Computed values

r2SCAN gives an In atom (neighbours O at 2.06, 2.09, 2.11 and 2.12 Å; nearest metal Ga at 3.12 Å; 2.24 Å from the defect) at an O vacancy (charge +1; the missing O was bonded to 3 In; nearest metals In at 2.0 Å, In at 2.2 Å, In at 2.3 Å, Ga at 3.3 Å and Ga at 3.7 Å) in amorphous InGaZnO4 of low density (4.75 g/cm³) (remark: not checked against measurements; a learned potential made the glass; this method's Ga and In couplings were 30 to 70% too small in two measured radicals; the isotropic part lacks core polarization; this form is never the stable one in HSE06) an isotropic ¹¹⁵In hyperfine coupling of 461 MHz, a principal ¹¹⁵In hyperfine value (smallest in size) of 447 MHz, a principal ¹¹⁵In hyperfine value (middle in size) of 449 MHz and a principal ¹¹⁵In hyperfine value (largest in size) of 488 MHz.